At the GGA-PBEsol level, NaI2 (C2/m) shows a mean distance from the Na site to its 9 nearest neighbours of 3.621 Å.